Simulation summary

Br in place of one Si atom 4.5 Å below the Si-terminated CoSi2(111) surface by rev-vdW-DF2 (remark: this method missed its lab check on pure metals; the thin clean slab is slightly more stable with its upper planes slid) => energy to replace one silicon atom with bromine, referred to gaseous HBr less half a molecule of H2 and to solid silicon 3.04 eV, energy of segregation from the corresponding site 6.1 Å deep to this site (negative if favorable) -0.02 eV
MnP-type RhSi, r2SCAN-relaxed structure, b < a < c by LAK => ρ₀λ product along a (constant mean free path approximation) 111 ×10⁻¹⁶ Ω m², resistivity–mean free path product for transport along b, constant-λ approximation 16.7 ×10⁻¹⁶ Ω m², resistivity–mean free path product for transport along c, constant-λ approximation 30.4 ×10⁻¹⁶ Ω m², ρ·λ (constant-MFP model, with ρ taken as 3/Tr σ) 29.5 ×10⁻¹⁶ Ω m²
bare Ru(0001), ordered monolayer of the alkyne C6H10 (R-C≡CH → RCC* + ½ H2, R = butyl), 3.97 molecules per nm², 1 per cell by r2SCAN+rVV10 on rev-vdW-DF2 geometries (remark: not checked against measurements) => energy of reaction per attached molecule starting from the unfunctionalised substrate and the gas (negative if downhill) -3.02 eV, Φ_bare 5.16 eV
wurtzite ZnO alloyed with Mg at 50% of the cation sites, (0001) epitaxial film, +3% biaxial strain, alloy modeled by one Zn24Mg24O48 SQS by HSE06 on r2SCAN+rVV10 geometries (remark: this method missed its lab check) => theoretical E_g (counting any defect levels) 3.62 eV
gaseous Rh(OAc), name: (acetato)rhodium by CCSD(T)//ωB97X-D3(BJ) (remark: not checked against measurements; a ground state's spin is unsure) => adiabatic electron affinity (AEA) 1.00 eV, VDE of the anion 1.42 eV
a-Al2O3 (7.2 OH/nm²), band of the rock of CH3 bonded to Si (the higher in wavenumber of 2 such; 3 modes per cell) at the reacting site after the step O-H* + SiMe3(NMe2) → O-SiMe3* + HNMe2, cell covering 1.1 square nanometres by r2SCAN+rVV10 (remark: not checked against measurements; one small patch, and a learned potential made the glass; the product may have lower forms) => out-of-plane IR intensity per cell 67 km/mol
bare rutile TiO2(110), ordered monolayer of the thiol C12H26S (R-SH → RS* + H*, R = dodecyl, H* on a surface anion), coverage 3.49 molecules nm⁻², 2 per surface cell by r2SCAN+rVV10 on rev-vdW-DF2 geometries (remark: this kind of calculation missed its lab check; sensitive to the slab's thickness; such changes were mostly too negative; protons moved, so the layer isn't quite the equation's product) => work function change upon coating (vacuum level shift, no band bending) -1.18 eV
gas-phase dissociative electron attachment e⁻ + TiEt → Ti⁻ + C2H5 by r2SCAN-D4//ωB97X-D3(BJ) (remark: not checked against measurements) => thermochemical threshold E_th(0 K) 1.68 eV
gas-phase dissociative electron attachment e⁻ + AsHEt → AsEt + H⁻ by CCSD(T)//ωB97X-D3(BJ) (remark: not checked against measurements) => thermochemical threshold E_th(0 K) 2.16 eV
single Na atom on free-standing monolayer 1H-TaS2 with a single Ta vacancy by r2SCAN+rVV10 on rev-vdW-DF2 geometries (remark: this method missed its lab check; noisy, as this method makes the sheet falsely magnetic) => −ΔE_ads at the most stable site, relative to the free atom 3.44 eV, energy at the penetration transition state, referenced to the free atom -2.52 eV, energy at the global minimum site vs. adatom on the pristine sheet -0.36 eV, relative energy of the pass-through transition state (zero: adatom on pristine sheet) 0.56 eV
antipolar orthorhombic HfO2 (space group Pbca) in which yttrium and silicon substitute for 6.25% and 3.12% of the cations, respectively, and 1.56% of the oxygen sites are left empty to compensate, fully relaxed, single Hf29Y2SiO63 SQS by DFT-r2SCAN (remark: not checked against measurements) => total energy relative to the ferroelectric orthorhombic phase (Pca21) -6.4 meV per formula unit
gas-phase reaction TiCpCl3 → TiCl3 + Cp by a collision-limit estimate on ωB97M-V//PBE0-D3(BJ) with Lindemann falloff (remark: not checked against measurements; unsure, as CCSD(T) disagrees) => common logarithm of an upper bound to k in s⁻¹ at 300 °C, N2 bath gas at 100 Pa -6.8